## Cs1 O6 Os1 W1 (Imma)
r²SCAN results
formation enthalpy: -1.9 eV/atom